1. Pd2Au3AgIn3 (space group P-62m, hexagonal), at p = 5 GPa: HSE06 electronic DOS in a window of about ±0.2 eV centered on the Fermi energy 0.254 states/eV per atom